Calculated properties

* YNiNbO₅ [No. 7]: PET-OMat, harmonic, on a structure that the potential relaxed and DFT didn't lowest optical phonon at Γ (negative if imaginary) by a learned potential -25 cm⁻¹, highest phonon at Γ without the LO shift by a learned potential 816 cm⁻¹, lowest phonon among the waves that double the cell (negative if imaginary) by a learned potential -27 cm⁻¹, most imaginary phonon (negative, or 0 if there is none) by a learned potential -27 cm⁻¹, top of the phonon spectrum by a learned potential 816 cm⁻¹
* RaAg₂Au₄ [No. 58]: PET-MAD, harmonic, on a structure that the potential relaxed and DFT didn't lowest optical phonon at Γ (negative if imaginary) by a learned potential 31 cm⁻¹, highest phonon at Γ without the LO shift by a learned potential 146 cm⁻¹, lowest phonon among the waves that double the cell (negative if imaginary) by a learned potential 14 cm⁻¹, most imaginary phonon (negative, or 0 if there is none) by a learned potential 0 cm⁻¹, top of the phonon spectrum by a learned potential 150 cm⁻¹, mean phonon frequency by a learned potential 77 cm⁻¹
* MgNi₂Bi [No. 63]: PET-OMat, harmonic, on a structure that the potential relaxed and DFT didn't lowest optical phonon at Γ (negative if imaginary) by a learned potential 49 cm⁻¹, highest phonon at Γ without the LO shift by a learned potential 280 cm⁻¹, lowest phonon among the waves that double the cell (negative if imaginary) by a learned potential 19 cm⁻¹, most imaginary phonon (negative, or 0 if there is none) by a learned potential 0 cm⁻¹, top of the phonon spectrum by a learned potential 284 cm⁻¹, mean phonon frequency by a learned potential 154 cm⁻¹
* La₂Mg₃N₄ [No. 11]: PET-MAD, harmonic, on a structure that the potential relaxed and DFT didn't lowest optical phonon at Γ (negative if imaginary) by a learned potential -123 cm⁻¹, highest phonon at Γ without the LO shift by a learned potential 565 cm⁻¹, lowest phonon among the waves that double the cell (negative if imaginary) by a learned potential -132 cm⁻¹, most imaginary phonon (negative, or 0 if there is none) by a learned potential -132 cm⁻¹, top of the phonon spectrum by a learned potential 639 cm⁻¹
* MnGeS₃ [No. 20]: PET-OMat, harmonic, on a structure that the potential relaxed and DFT didn't lowest optical phonon at Γ (negative if imaginary) by a learned potential 80 cm⁻¹, highest phonon at Γ without the LO shift by a learned potential 383 cm⁻¹, lowest phonon among the waves that double the cell (negative if imaginary) by a learned potential 37 cm⁻¹, most imaginary phonon (negative, or 0 if there is none) by a learned potential 0 cm⁻¹, top of the phonon spectrum by a learned potential 396 cm⁻¹, mean phonon frequency by a learned potential 211 cm⁻¹
* Ba₂GaSe₃ [No. 11]: PET-MAD, harmonic, on a structure that the potential relaxed and DFT didn't lowest optical phonon at Γ (negative if imaginary) by a learned potential 8 cm⁻¹, highest phonon at Γ without the LO shift by a learned potential 310 cm⁻¹, lowest phonon among the waves that double the cell (negative if imaginary) by a learned potential 4 cm⁻¹, most imaginary phonon (negative, or 0 if there is none) by a learned potential 0 cm⁻¹, top of the phonon spectrum by a learned potential 314 cm⁻¹, mean phonon frequency by a learned potential 113 cm⁻¹
* Zn₃PtO₅ [No. 31]: PET-MAD, harmonic, on a structure that the potential relaxed and DFT didn't lowest optical phonon at Γ (negative if imaginary) by a learned potential 33 cm⁻¹, highest phonon at Γ without the LO shift by a learned potential 663 cm⁻¹, lowest phonon among the waves that double the cell (negative if imaginary) by a learned potential 16 cm⁻¹, most imaginary phonon (negative, or 0 if there is none) by a learned potential 0 cm⁻¹, top of the phonon spectrum by a learned potential 675 cm⁻¹, mean phonon frequency by a learned potential 344 cm⁻¹
* Ru₂WO₆ [No. 150]: PET-OMat, harmonic, on a structure that the potential relaxed and DFT didn't lowest optical phonon at Γ (negative if imaginary) by a learned potential 107 cm⁻¹, highest phonon at Γ without the LO shift by a learned potential 751 cm⁻¹, lowest phonon among the waves that double the cell (negative if imaginary) by a learned potential 61 cm⁻¹, most imaginary phonon (negative, or 0 if there is none) by a learned potential 0 cm⁻¹, top of the phonon spectrum by a learned potential 751 cm⁻¹, mean phonon frequency by a learned potential 387 cm⁻¹
* Zn₂MoO₅ [No. 19]: PET-MAD, harmonic, on a structure that the potential relaxed and DFT didn't lowest optical phonon at Γ (negative if imaginary) by a learned potential 49 cm⁻¹, highest phonon at Γ without the LO shift by a learned potential 916 cm⁻¹, lowest phonon among the waves that double the cell (negative if imaginary) by a learned potential 40 cm⁻¹, most imaginary phonon (negative, or 0 if there is none) by a learned potential 0 cm⁻¹, top of the phonon spectrum by a learned potential 939 cm⁻¹, mean phonon frequency by a learned potential 352 cm⁻¹
* SrCo₂GeO₆ [No. 176]: PET-MAD, harmonic, on a structure that the potential relaxed and DFT didn't lowest optical phonon at Γ (negative if imaginary) by a learned potential 49 cm⁻¹, highest phonon at Γ without the LO shift by a learned potential 665 cm⁻¹, lowest phonon among the waves that double the cell (negative if imaginary) by a learned potential 32 cm⁻¹, most imaginary phonon (negative, or 0 if there is none) by a learned potential 0 cm⁻¹, top of the phonon spectrum by a learned potential 665 cm⁻¹, mean phonon frequency by a learned potential 404 cm⁻¹
* V₃Fe₅Zn₂ [No. 129]: PET-OMat, harmonic, on a structure that the potential relaxed and DFT didn't lowest optical phonon at Γ (negative if imaginary) by a learned potential 34 cm⁻¹, highest phonon at Γ without the LO shift by a learned potential 290 cm⁻¹, lowest phonon among the waves that double the cell (negative if imaginary) by a learned potential 17 cm⁻¹, most imaginary phonon (negative, or 0 if there is none) by a learned potential 0 cm⁻¹, top of the phonon spectrum by a learned potential 308 cm⁻¹, mean phonon frequency by a learned potential 186 cm⁻¹
* InAl₂TiO₆ [No. 155]: PET-MAD, harmonic, on a structure that the potential relaxed and DFT didn't lowest optical phonon at Γ (negative if imaginary) by a learned potential 23 cm⁻¹, highest phonon at Γ without the LO shift by a learned potential 812 cm⁻¹, lowest phonon among the waves that double the cell (negative if imaginary) by a learned potential 15 cm⁻¹, most imaginary phonon (negative, or 0 if there is none) by a learned potential 0 cm⁻¹, top of the phonon spectrum by a learned potential 823 cm⁻¹, mean phonon frequency by a learned potential 415 cm⁻¹